tetragonal LaMgAl$_{3}$ (I$\bar{4}$m2)
functional: DFT (r2SCAN)
Re ε$_{r}$ at 633 nm wavelength: -0.72
imaginary part of the dielectric constant at a wavelength of 633 nm: 28

orthorhombic SrPdCuZn$_{2}$ (Imm2)
functional: DFT (r2SCAN)
average Bader volume per Sr atom: 18.6 Å3
average Bader volume per Pd atom: 24.2 Å3
average Bader volume per Cu atom: 17.5 Å3
average Bader volume per Zn atom: 18.0 Å3